Calculated properties

Mn2Fe2SiP in P21/m by r2SCAN (remark: the magnetic order is undecided) => net magnetic moment μ 1.5 μ_B/atom
LiPdVO4 in Imma by r2SCAN+U => net magnetic moment μ 0.0 μ_B/atom
monoclinic Cs2Zn3TeS3 in C2 by r2SCAN+rVV10 => formation energy -1.1 eV per atom
monoclinic BaVCl3 (barium vanadium chloride) in P2_1/m by r2SCAN+U+rVV10 => calculated minimum vertical gap between the valence and conduction bands 1.59 eV
rhombohedral TaBe4C3 (tantalum beryllium carbide) in R-3m by a learned potential, which relaxed it where DFT didn't => V (MLIP-relaxed) 7.84 Å³/atom, formation energy after relaxation with a machine-learned potential only -0.386 eV per atom, ΔE_hull from MLFF-only structural relaxation 61 meV per atom
rhombohedral PbHgO3 (lead mercury oxide) in R3c by r2SCAN => cell volume per atom 14 Å³/atom
orthorhombic CsCuBeS2 (cesium copper beryllium sulfide) in Cmme by r2SCAN => net magnetic moment μ 0.0 μ_B/atom
tetragonal Ba2PdO4 (barium palladium oxide) in I4/mmm by r2SCAN => cell volume per atom 16 Å³/atom
Rb2Pt3Te4 in Fmmm by r2SCAN => cell volume per atom 33 Å³/atom
tetragonal Cu2AlBS4 in I-4 by PBE => density 3.70 g cm⁻³, decomposition energy ΔE_d (compound minus competing phases) 9 meV per atom, atomisation energy per atom 4.19 eV per atom
cubic K2AgFeF6 (potassium silver iron fluoride) in Fm-3m by r2SCAN => formation energy -2.5 eV per atom
tetragonal SrSmAlO4 (strontium samarium aluminum oxide) in I4mm by HSE06 (remark: 4f levels left out) => calculated minimum vertical gap between the valence and conduction bands 5.22 eV
hexagonal LuAlO3 (LuAP) in P6_3/mmc by HSE06 => calculated minimum vertical gap between the valence and conduction bands 5.66 eV, density 7.32 g cm⁻³, decomposition energy ΔE_d (compound minus competing phases) 84 meV per atom [experimental value: LuAlO3 (perovskite, Pnma): density = 8.34 g/cm³ (single crystal)]
orthorhombic LaI3 (lanthanum triiodide) in Cmcm by r2SCAN+rVV10 => net magnetic moment μ 0.0 μ_B/atom
LiAgFe4O8 in R3m by r2SCAN => cell volume per atom 11 Å³/atom
monoclinic BiMgO2Br in P2_1/m by r2SCAN => net magnetic moment μ 0.0 μ_B/atom